Simulation summary

| Crystal | Case | Theory | Remark | Eb(H) referenced to H interstitial 4.9 Å inside a-In2O3, bound > 0, EF = midgap of a-In2O3 [eV] | H binding energy relative to interstitial H 4.9 Å into a-In2O3, positive if bound, EF at the CBM of a-In2O3 [eV] |
|---|---|---|---|---|---|
| substitutional tin (Sn_In) with additional hydrogen near the a-HfO2/a-In2O3 heterointerface | 3.0 Å into the amorphous In2O3 from interface 1 | r2SCAN | one site in one model; not checked against measurements | -0.23 | -0.23 |